First-principles data

According to MS-B86bl, Ta<sub>3</sub>Nb<sub>3</sub>Zn<sub>2</sub> (#155) ((1,1) superlattice) has a density of states N(E) averaged over approximately E<sub>F</sub> ± 0.4 eV of 1.225 states/eV per atom.
According to SOGGA, Co<sub>4</sub>NiPt (#31) ((2,2) superlattice) has a density of states N(E) averaged over approximately E<sub>F</sub> ± 0.4 eV of 1.096 states/eV per atom, a spin polarisation near the Fermi level of -57.84 % and a maximum spin magnetic moment on a single atom of 1.705 Bohr magnetons.
At the r²SCAN level, Ir2Rh4Al3Ga3 (Pmmm) (2 + 2 superlattice) shows a density of states N(E) averaged over approximately E<sub>F</sub> ± 0.4 eV of 0.353 states/eV per atom.
At the r²SCAN level, RhLi2Ga (P21/m) shows a density of states N(E) averaged over approximately E<sub>F</sub> ± 0.4 eV of 0.355 states/eV per atom.